Computed values

With DFT (r2SCAN), we obtain for orthorhombic SrPtP2 (space group #63) a zz component of the Sr electric-field-gradient tensor in its principal axis system of -2.42 ×10²¹ V/m², an asymmetry parameter η of the Sr EFG tensor of 0.57, a size of the Sr NMR quadrupolar coupling C_Q of 17.8 MHz, a maximum strontium nuclear quadrupole resonance (NQR) frequency of 2.90 MHz, a zz component of the P electric-field-gradient tensor in its principal axis system of 6.24 ×10²¹ V/m² and an asymmetry parameter η of the P EFG tensor of 0.21.

Calculations on orthorhombic Sr3Ca4Sn3N2 (space group #65) with DFT (r2SCAN) yield a zz component of the N electric-field-gradient tensor in its principal axis system of 1.48 ×10²¹ V/m², an asymmetry parameter η of the N EFG tensor of 0.12, a size of the N NMR quadrupolar coupling C_Q of 0.730 MHz and a maximum nitrogen nuclear quadrupole resonance (NQR) frequency of 0.570 MHz.